Calculated properties

HSE06 run on AlMg₃Pd₄ [Im3̄m] finished: density of states within about 0.4 eV of the Fermi level = 0.300 states/eV per atom